{"compound": "Pd diffusion along the Σ11 symmetric tilt grain boundary of fcc Rh with boundary plane (113) and tilt axis [1-10]", "method": "RPBE", "remark": "the same calculation in r2SCAN missed its lab check", "migration barrier of the Pd_Rh–V_Rh complex in the [1-10] direction [eV]": 0.93, "migration barrier of the Pd_Rh–V_Rh complex in the [33-2] direction [eV]": 1.77}